Calculated properties

According to r2SCAN + T-matrix and Boltzmann transport, the Ni interstitial in diamond (carbon) (neutral, defect concentration 1 × 10²⁰ cm⁻³) (remark: this method missed its lab check) has a κL at 200 K of 413 W m⁻¹ K⁻¹, a κL at 400 K of 337 W m⁻¹ K⁻¹ and a κL at 600 K of 324 W m⁻¹ K⁻¹. According to PBEsol (partly with r2SCAN force constants) + T-matrix and Boltzmann transport, the H interstitial in zinc-blende GeSi (ordered structure, -1 charge state, defect concentration 1×10²⁰ cm⁻³, electron-phonon scattering neglected) (remark: the same calculation in r2SCAN missed its lab check on dopants that give free carriers; from a small supercell, whose images affect the defect strongly; the real, disordered material conducts heat much less well) has a κL at 200 K of 101 W m⁻¹ K⁻¹, a κL at 400 K of 53.4 W m⁻¹ K⁻¹ and a κL at 600 K of 36.7 W m⁻¹ K⁻¹. According to HSE06 (partly with r2SCAN force constants) + T-matrix and Boltzmann transport, a F substitutional on As in c-boron arsenide (1×10²⁰ defects per cm³ in the -1 charge state, 1 unpaired spin each, F displaced from the lattice site, without phonon-carrier scattering) (remark: the same calculation in r2SCAN missed its lab check on dopants that give free carriers; leaves out scattering by the defect's spin or reorientation) has a κL at 200 K of 150 W m⁻¹ K⁻¹, a κL at 400 K of 91.4 W m⁻¹ K⁻¹ and a κL at 600 K of 73.3 W m⁻¹ K⁻¹. At the r2SCAN + T-matrix and Boltzmann transport level, Br on C's site in 3C-SiC in F-43m (charge +3, no free-carrier scattering, 1e20 defects/cm³) (remark: this method missed its lab check on dopants that give free carriers; the defect's scattering is probably a little low; may not be converged in the phonon mesh) shows a κL at 200 K of 285 W m⁻¹ K⁻¹, a κL at 400 K of 162 W m⁻¹ K⁻¹ and a κL at 600 K of 117 W m⁻¹ K⁻¹. At the PBEsol (partly with r2SCAN force constants) + T-matrix and Boltzmann transport level, a Si substitutional on Hf in monoclinic hafnium oxide in P21/c, monoclinic (charge state -2, free-carrier scattering neglected, defect concentration 1 × 10²⁰ cm⁻³, directionally averaged) (remark: the same calculation in r2SCAN missed its lab check on dopants that give free carriers; the defect's scattering is probably a little low; the host's anharmonic force constants fit less well than usual) shows a κL at 200 K of 16.0 W m⁻¹ K⁻¹, a κL at 400 K of 8.29 W m⁻¹ K⁻¹ and a κL at 600 K of 5.79 W m⁻¹ K⁻¹. According to PBEsol (partly with r2SCAN force constants) + T-matrix and Boltzmann transport, a Zn substitutional on Mg in MgO (magnesium oxide) in Fm-3m, cubic (neutral, defect concentration 1 × 10²⁰ cm⁻³) (remark: the same calculation in r2SCAN missed its lab check) has a κL at 200 K of 68.3 W m⁻¹ K⁻¹, a κL at 400 K of 34.3 W m⁻¹ K⁻¹ and a κL at 600 K of 22.0 W m⁻¹ K⁻¹. At the HSE06 (partly with r2SCAN force constants) + T-matrix and Boltzmann transport level, a N substitutional on O in β-gallium oxide in C2/m, monoclinic (orientation-averaged, 1 × 10²⁶ m⁻³ uncharged defects, 1 unpaired electron each, on triply coordinated O sites with two tetrahedral Ga neighbors) (remark: the same calculation in r2SCAN missed its lab check; leaves out scattering by the defect's spin or reorientation) shows a κL at 200 K of 26.7 W m⁻¹ K⁻¹, a κL at 400 K of 11.5 W m⁻¹ K⁻¹ and a κL at 600 K of 7.46 W m⁻¹ K⁻¹. According to PBEsol (partly with r2SCAN force constants) + T-matrix and Boltzmann transport, an Ir substitutional in diamond cubic silicon in Fd-3m, cubic (charge-neutral paramagnetic centers with 1 unpaired electron, N_def = 1×10^20 cm^-3) (remark: the same calculation in r2SCAN missed its lab check; leaves out scattering by the defect's spin or reorientation; rough, as its electronic state depends on the k-points) has a κL at 200 K of 53.5 W m⁻¹ K⁻¹, a κL at 400 K of 33.7 W m⁻¹ K⁻¹ and a κL at 600 K of 25.1 W m⁻¹ K⁻¹. At the r2SCAN + T-matrix and Boltzmann transport level, a Fe substitutional on Al in 2H-aluminum nitride (orientation-averaged, defect charge +1, spin moment 4 μB, concentration 1·10²⁰ cm⁻³, neglecting scattering by free electrons and holes) (remark: this method missed its lab check on dopants that give free carriers; the defect's scattering is probably a little low; leaves out scattering by the defect's spin or reorientation; sensitive to a small gap between the defect's levels) shows a κL at 200 K of 227 W m⁻¹ K⁻¹, a κL at 400 K of 118 W m⁻¹ K⁻¹ and a κL at 600 K of 83.5 W m⁻¹ K⁻¹. At the HSE06 (partly with r2SCAN force constants) + T-matrix and Boltzmann transport level, a Hf substitutional on Ge in rutile germanium dioxide (defect charge q = 0, n_def = 1 × 10^20 cm^-3, orientation-averaged) (remark: the same calculation in r2SCAN missed its lab check) shows a κL at 200 K of 56.1 W m⁻¹ K⁻¹, a κL at 400 K of 28.3 W m⁻¹ K⁻¹ and a κL at 600 K of 19.1 W m⁻¹ K⁻¹. At the HSE06 (partly with r2SCAN force constants) + T-matrix and Boltzmann transport level, a Mn substitutional on Ga in hexagonal gallium nitride (orientation-averaged, defect charge -1, spin moment 5 μB, concentration 1·10²⁰ cm⁻³, neglecting scattering by free electrons and holes) (remark: the same calculation in r2SCAN missed its lab check on dopants that give free carriers; the defect's scattering is probably a little low; leaves out scattering by the defect's spin or reorientation) shows a κL at 200 K of 278 W m⁻¹ K⁻¹, a κL at 400 K of 133 W m⁻¹ K⁻¹ and a κL at 600 K of 88.1 W m⁻¹ K⁻¹. At the PBEsol (partly with r2SCAN force constants) + T-matrix and Boltzmann transport level, a Cr substitutional on In in ZnInGaO4 (indium gallium zinc oxide) in R3m, rhombohedral (direction-averaged, ordered cell, neutral charge state with 3 unpaired electrons, n_def = 1×10^20 cm^-3) (remark: the same calculation in r2SCAN missed its lab check; leaves out scattering by the defect's spin or reorientation; the real, disordered material conducts heat much less well) shows a κL at 200 K of 36.8 W m⁻¹ K⁻¹, a κL at 400 K of 15.4 W m⁻¹ K⁻¹ and a κL at 600 K of 9.69 W m⁻¹ K⁻¹. At the PBEsol (partly with r2SCAN force constants) + T-matrix and Boltzmann transport level, an O substitutional on As in ZB gallium arsenide (charge state 0, 1 unpaired spin, O displaced from the lattice site, defect density 1e20 cm⁻³) (remark: the same calculation in r2SCAN missed its lab check; leaves out scattering by the defect's spin or reorientation; rough, as it relaxed to another structure than r2SCAN's; that move may be an artifact of one k-point) shows a κL at 200 K of 33.3 W m⁻¹ K⁻¹, a κL at 400 K of 18.4 W m⁻¹ K⁻¹ and a κL at 600 K of 12.6 W m⁻¹ K⁻¹. According to HSE06 (partly with r2SCAN force constants) + T-matrix and Boltzmann transport, a Ca substitutional on In in zinc-blende indium phosphide in F-43m, cubic (defects of charge -1 at 1 × 10²⁰ cm⁻³, no scattering by free electrons or holes) (remark: the same calculation in r2SCAN missed its lab check on dopants that give free carriers; the defect's scattering is probably a little low) has a κL at 200 K of 33.7 W m⁻¹ K⁻¹, a κL at 400 K of 19.7 W m⁻¹ K⁻¹ and a κL at 600 K of 14.0 W m⁻¹ K⁻¹. According to r2SCAN + T-matrix and Boltzmann transport, an Au substitutional in diamond-cubic germanium in Fd-3m, cubic (defects of charge -1 at 1 × 10²⁰ cm⁻³, no scattering by free electrons or holes) (remark: this method missed its lab check on dopants that give free carriers; rough, as its electronic state depends on the k-points; sensitive to a small gap between the defect's levels) has a κL at 200 K of 27.0 W m⁻¹ K⁻¹, a κL at 400 K of 17.8 W m⁻¹ K⁻¹ and a κL at 600 K of 13.5 W m⁻¹ K⁻¹. According to r2SCAN + T-matrix and Boltzmann transport, a Zr substitutional on B in c-boron phosphide (q = +1, Zr relaxed off-site, no electron–phonon scattering, defect density 1e20 cm⁻³) (remark: this method missed its lab check on dopants that give free carriers) has a κL at 200 K of 184 W m⁻¹ K⁻¹, a κL at 400 K of 96.1 W m⁻¹ K⁻¹ and a κL at 600 K of 71.7 W m⁻¹ K⁻¹. According to r2SCAN + T-matrix and Boltzmann transport, a Cl substitutional on O in wurtzite beryllium oxide in P63mc, hexagonal (charge state +1, free-carrier scattering neglected, defect concentration 1 × 10²⁰ cm⁻³, directionally averaged) (remark: this method missed its lab check on dopants that give free carriers; the defect's scattering is probably a little low) has a κL at 200 K of 305 W m⁻¹ K⁻¹, a κL at 400 K of 149 W m⁻¹ K⁻¹ and a κL at 600 K of 102 W m⁻¹ K⁻¹. According to r2SCAN + T-matrix and Boltzmann transport, Sc on In's site in zinc-blende InAs in F-43m (neutral, 1e20 defects/cm³) (remark: this method missed its lab check; the host's gap nearly or wholly closes in this functional) has a κL at 200 K of 21.5 W m⁻¹ K⁻¹, a κL at 400 K of 11.8 W m⁻¹ K⁻¹ and a κL at 600 K of 7.90 W m⁻¹ K⁻¹. At the r2SCAN + T-matrix and Boltzmann transport level, Sb on Al's site in alpha-Al2O3 in R-3c (charge -2, Sb relaxed off the site, no free-carrier scattering, 1e20 defects/cm³, averaged over directions) (remark: this method missed its lab check on dopants that give free carriers; the defect's scattering is probably a little low; may not be converged in the phonon mesh; the change in the bonds probably reaches beyond the atoms calculated) shows a κL at 200 K of 35.8 W m⁻¹ K⁻¹, a κL at 400 K of 18.4 W m⁻¹ K⁻¹ and a κL at 600 K of 13.2 W m⁻¹ K⁻¹. According to PBEsol (partly with r2SCAN force constants) + T-matrix and Boltzmann transport, a Na substitutional on Si in beta-silicon nitride (charge state -3, free-carrier scattering neglected, defect concentration 1 × 10²⁰ cm⁻³, directionally averaged) (remark: the same calculation in r2SCAN missed its lab check on dopants that give free carriers; the defect's scattering is probably a little low; this method makes the pure crystal's conductivity far too high) has a κL at 200 K of 66.7 W m⁻¹ K⁻¹, a κL at 400 K of 42.6 W m⁻¹ K⁻¹ and a κL at 600 K of 32.4 W m⁻¹ K⁻¹. According to PBEsol (partly with r2SCAN force constants) + T-matrix and Boltzmann transport, Zn on In's site in wurtzite InN in P63mc (charge -1, no free-carrier scattering, 1e20 defects/cm³, averaged over directions) (remark: the same calculation in r2SCAN missed its lab check on dopants that give free carriers; the defect's scattering is probably a little low; the host's gap nearly or wholly closes in this functional) has a κL at 200 K of 128 W m⁻¹ K⁻¹, a κL at 400 K of 61.3 W m⁻¹ K⁻¹ and a κL at 600 K of 39.3 W m⁻¹ K⁻¹. At the PBEsol (partly with r2SCAN force constants) + T-matrix and Boltzmann transport level, a Si substitutional on As in zinc-blende aluminum arsenide in F-43m, cubic (defects of charge -1 at 1 × 10²⁰ cm⁻³, no scattering by free electrons or holes) (remark: the same calculation in r2SCAN missed its lab check on dopants that give free carriers; the defect's scattering is probably a little low) shows a κL at 200 K of 76.6 W m⁻¹ K⁻¹, a κL at 400 K of 37.8 W m⁻¹ K⁻¹ and a κL at 600 K of 24.1 W m⁻¹ K⁻¹.